DFT results

crystal & space group & system & theory & result \\
\hline
MgYScAl & F-43m & - & vdW-DF3-opt2 & density of states within about 0.2 eV of the Fermi level 0.661 states/eV per atom; mean Fermi velocity 3.088 10⁵ m/s \\
ScNi$_2$Cu$_4$(101) surface & I4/mmm, tetragonal & 3.7 Å film & DFT (LDA) & density of states within about 0.2 eV of the Fermi level 0.608 states/eV per atom \\
BaAg5Ga2 & Immm & - & WC & density of states within about 0.2 eV of the Fermi level 0.454 states/eV per atom \\
SrCu$_3$ & R-3m, rhombohedral & - & DFT-PBEsol & density of states within about 0.2 eV of the Fermi level 0.404 states/eV per atom; mean Fermi velocity 6.448 10⁵ m/s \\
Ba$_2$SrTaO$_6$(010) surface & C2/m, monoclinic & 6.0 Å film & DFT (LDA) & density of states within about 0.2 eV of the Fermi level 0.887 states/eV per atom \\
IrRhZnSn(110) surface & F-43m, cubic & 11.0 Å film & DFT-r2SCAN & density of states within about 0.2 eV of the Fermi level 0.448 states/eV per atom \\
Fe$_3$Ga$_2$ & R-3m, rhombohedral & - & PBEsol+SOC & density of states within about 0.2 eV of the Fermi level 0.618 states/eV per atom; largest spin moment on one atom 1.984 μB; largest orbital moment on one atom, in size 0.059 μB \\
HfNbSn2S8 & Pm & sheet, 2 layers & MS-PBEl & density of states within about 0.2 eV of the Fermi level 0.351 states/eV per atom \\